Computed values

HSE06 predicts that a random alloy of Ag0.75Cu0.25GaS2 (I-42d) has a theoretical energy gap of 2.11 eV.